DFT results

Within PET-MAD-S 1.6 (machine-learned potential), In₄GaP₂As₃ (#44) is found to have an average volume per atom of 26.2 Å3/atom.

Within GGA-PBEsol, a neutral missing nitrogen atom (v_N) (site 1 of 2) in β-Ge₃N₄ (#176) (N-rich environment, 28 atoms per supercell) (remark: doubtful) is found to have a defect formation energy of 2.56 eV.

Within HSE03, a (100) slab of Ga₂PSb (#31) (8.3 Å slab) is found to have a computed band gap Eg of 1.72 eV.

Within LDA, a two-dimensional crystal of tetragonal SnO (layer count 1) is found to have a CBM depth below vacuum of 2.48 eV. Experimentally, SnO (P4/nmm) has an electron affinity of 3.8 eV (printed film about 4 nm thick, UPS).

An antimony-on-zirconium substitution (Sb_Zr) in ZrTiS₃Se (#156) (1 out of 4) was studied in PBE0 (remark: doubtful: the moment doesn't fit the electron count, so bands are partly filled on this k-mesh), where its computed HOMO-LUMO gap equals 0.000 eV, its total spin moment ms of the cell equals 0.502 μB and its largest local magnetic moment (spin contribution) equals 0.077 μB.

Zr₁₂MnNiTe₄ (#189) was studied in GGA-PBEsol, where its computed band gap Eg equals 0.00 eV.

Within MACE-MPA-0 (machine-learned potential), the (100) surface of SnHfO4 (Cmmm) (6.8 Å film) is found to have a γ_surf of 0.76 J m⁻².

Within PET-OMat-S (machine-learned potential), a neutral N vacancy (next to 4 Nb and 2 Ta) in TaNbN2 (Pmma) (32-atom cell, from the pure elements) is found to have a defect formation energy of 2.01 eV.